* monoclinic HfO2 (space group P21/c), F on O's site, charge 0, spin 1/2, on the O site with 3 Hf at a mean 2.08 Å, about C1 symmetry, nucleus: Hf with 7 O at 2.07 to 2.25 Å, 3.2 Å from the atom with the most spin: HSE06 (remark: hardly checked against measurements for such a metal; the orbital term is left out, and may be large; the isotropic part lacks core polarization) isotropic ¹⁷⁷Hf hyperfine coupling a -18.4 MHz, axial ¹⁷⁷Hf hyperfine coupling b (A∥ = a + 2b) 5.67 MHz
* ZrC (space group #225), glide on (110) with slip vector 1/2[1-10]: PBEsol on r2SCAN geometries (remark: not checked against measurements) unstable stacking fault energy (relaxed only along the normal) 2319 mJ/m²
* near-interface hydrogen interstitial in SiO2/Si(001) model 2, d = 0.1 Å into Si from interface 2, 2-fold Si coordination for q = +1, 1-fold for q = -1: HSE06 (remark: one site in one model; its depth differs with its charge; this method missed its lab check; includes rebonding) mass-weighted displacement ΔQ between the charge states (0/-1) 7.9 amu^½ Å
* clean (100)-oriented MgO surface, C atom (bonded to 3 H and N; one of 4 alike) of intact adsorbed Zr(NEtMe)4, 0.71 nm⁻² coverage: r2SCAN ΔSCF on r2SCAN+rVV10 geometries (remark: not checked against measurements) core-level C 1s binding-energy shift (relative to C bonded to 3 H and N in gaseous Zr(NEtMe)4) -0.81 eV, initial-state part of the C 1s shift (relative to C bonded to 3 H and N in gaseous Zr(NEtMe)4) 0.13 eV, final-state (screening) part of the C 1s shift (relative to C bonded to 3 H and N in gaseous Zr(NEtMe)4) -0.94 eV
* clean tantalum (110) surface, ordered monolayer of the carboxylic acid C19H38O2 (R-COOH → RCOO* + ½ H2, R = octadecyl), coverage 3.72 molecules nm⁻², 2 per surface cell: optB88-vdW on rev-vdW-DF2 geometries (remark: not checked against measurements; noisy by about 0.05 eV) work function of the uncoated surface 5.00 eV
* SrZnSb2 (space group Pnma), r2SCAN structure, axes b < c < a: PBEsol (remark: without dispersion, so weakly bound layers or chains may lie too far apart; its Fermi surface is small, so slight doping could change this greatly) ballistic conductance per area (across the (001) plane) 0.0332 ×10¹⁵ S/m², ballistic conductance per area (across the (100) plane) 0.0211 ×10¹⁵ S/m², ballistic conductance per area (across the (010) plane) 0.0544 ×10¹⁵ S/m², ballistic conductance per area (across the (110) plane) 0.0537 ×10¹⁵ S/m², ballistic conductance per area (across the (101) plane) 0.0330 ×10¹⁵ S/m², ballistic conductance per area (across the (011) plane) 0.0438 ×10¹⁵ S/m²
* alpha-quartz SiO2, tin-fluorine pair (Sn_{Si}–F_{i}), charge 0, spin 1/2, about C1 symmetry, nucleus: Si with 4 O at 1.60 to 1.62 Å, 3.81 Å from the atom with the most spin: PBEsol on HSE06 geometries (remark: HSE06, which gave the structure, may spread the hole too far) net spin on the atom (in its Voronoi cell) 0.000 electrons
* the asymmetric 21.8° grain boundary (1 -5 3)/(1 -17 5) (Σ21) in L12 Al3Sc: PBEsol (remark: not checked against measurements) grain boundary energy 1.07 J/m²
* bare (101)-oriented anatase TiO2 substrate, ordered monolayer of the thiol C10H5F17S (R-SH → RS* + H*, R = 1H,1H,2H,2H-perfluorodecyl, H* on a surface anion), coverage 2.58 molecules nm⁻², 1 per surface cell: rev-vdW-DF2 (remark: protons moved, so the layer isn't quite the equation's product) number of gauche bonds in the tails 0 per cell, mean number of bonds to the surface 1 per molecule, bond length from the molecule's S to the surface's Ti 2.69 Å
* aqueous cleavage of the Si-Si bond of SiH2(OH)-SiH2BH3⁻ (a cluster model of boron-doped silicon) by F⁻, 3 additional explicit water molecules, 1 M etchant, associative pathway, not the lowest path found: LC-ωPBE-D3(BJ)/SMD//B3LYP-D4 (remark: this method missed its lab check; rough, as a constrained structure stands in for a saddle; continuum solvation is poor at so high a charge) Gibbs energy barrier at 25 °C (largest rise from the reactants or any minimum reached first) 145.6 kJ/mol
* amorphous phase of In-Ga-Zn-O with 3:1:1 cation stoichiometry, O atom (bonded to 3 In and 1 Zn at 2.10 to 2.40 Å), defect-free quenched configuration #4: r2SCAN with semicore states (remark: such values missed their lab check; a learned potential made the glass) quadrupole coupling C_Q of ¹⁷O 3.42 MHz
* amorphous Si3N4, reaction Si-N + HCl → Si-Cl + H-N of one molecule with one Si-N bond, at one 1.74 Å bond picked for a low transition state, with the attacked Si bonded to 4 N, and the leaving N to 3 Si at angles of 91° and 124° to the bond, in the product: r2SCAN+rVV10 (remark: a learned potential made the glass; the molecule falls apart with no barrier; the attacked bond doesn't fully break) Bader charge of the attacked Si 3.08 e, Bader charge of the leaving N -2.06 e, Bader charge of the molecule's Cl -0.77 e, Bader charge of the transferred H 0.44 e